DFT results

the gas-phase ion-pair formation e⁻ + WO2(OH) → WO2⁺ + OH⁻ + e⁻
functional: ωB97M-V//ωB97X-D3(BJ)
remark: not checked against measurements
thermodynamic energy threshold E_thr at 0 K: 12.44 eV

an In vacancy with added H near the interface of amorphous Al2O3 on amorphous In3GaZn2O8, 2.3 Å into the amorphous In3GaZn2O8 from interface 1
functional: hybrid DFT (HSE06)
remark: one site in one model; not checked against measurements
hydrogen binding energy (positive when bound, relative to the free atom) for a charge-conserving reaction at q = 0: 4.74 eV

non-crystalline SiO₂ with 4.1 surface OH groups per square nanometer, reaction O-[C4H12NSi]* + WCl5 → O-WCl4* + [C4H12NSi]Cl at a full inhibitor layer of bis(dimethylamino)dimethylsilane (bound by SiMe2(NMe2)2 + H* → SiC4H12N* + C2H7N; 2.1 per nm²), less one molecule per cell,, 1.45 nm² supercell
functional: HSE06-D3(BJ)//r²SCAN+rVV10
remark: not checked against measurements; one patch of a glass that a learned potential made; the reference layer relaxed to a lower form; the slab has a lower form
saddle-point energy relative to the isolated reactants: 1.30 eV
Ea from the adsorbed state: 2.29 eV
ΔE, separated reactants → adsorbed products: -0.59 eV
reaction energy to the fully separated products, referenced to the separated reactants: 0.43 eV

CH₂C(CH₂)N on the mixed nickel/silicon-terminated NiSi (111) surface
functional: RPBE//rev-vdW-DF2
remark: the same calculation in rev-vdW-DF2 missed its lab check; the surface itself rearranges
formation energy referenced to gas-phase CH₄, NH₃ and H₂: 3.44 eV

layered hexagonal (held flat) GaN with Zn on 4.17% of the cation sites and Hf on 4.17% of the cation sites, stress-free, one quasi-random Ga44Zn2Hf2N48 cell
functional: HSE06 on r²SCAN+rVV10 geometries
remark: not checked against measurements
ΔE vs. wurtzite (B4): 429.3 meV per formula unit

HfO₂ with the monoclinic P21/c structure and 6.25% cationic substitution by Ce, zero stress, one Hf₃₀Ce₂O₆₄ special quasirandom structure (SQS)
functional: HSE06 on r²SCAN+rVV10 geometries
remark: not checked against measurements
calculated energy band gap (counting any defect levels): 4.1 eV

TiN(100) (clean surface), reaction MoOCl4 → MoOCl3* + Cl* at a full inhibitor layer of aniline (bound by aniline → C6H6N* + ½ H2; 4.5 per nm²), 1.78 nm² supercell
functional: r²SCAN+rVV10
remark: an unconfirmed saddle
Bader charge on the reacting Ti atom in the transition state: 1.91 e
Bader charge on the reacting Mo atom in the transition state: 2.11 e
Bader charge on the reacting Cl atom in the transition state: -0.69 e

indium(III) antimonide [F4̄3m, No. 216], In-site Ca at the (111) ISF, -1 charge state, referenced to the corresponding bulk site on the energetically favored side of the polar fault
functional: r²SCAN (VASP)
remark: not checked against measurements; uncertain by about 0.005 eV from the potential step across the fault
site energy at 0.5 Å from the fault center toward the cation face (hexagonal stacking): -0.087 eV
relative energy of the site in a hexagonally stacked layer 3.3 Å from the fault centre towards the anion-terminated face: -0.058 eV
segregation energy in a cubic-stacked layer 4.3 Å from the fault centre towards the cation face: -0.039 eV
relative energy of the site in a cubic-stacked layer 7.1 Å from the fault centre towards the anion-terminated face: 0.009 eV